Crystal; Space group; System; Functional; DOS within ~0.2 eV of EF [states/eV per atom]; Mean magnitude of the group velocity on the Fermi surface [10⁵ m/s]
Ag₂CuAl; P3m1, #156; in the Ag₂CuSn lattice; DFT-PBE; 0.330; 7.605
Se; Pmma, #51; -; LDA (VWN); 0.460; 10.01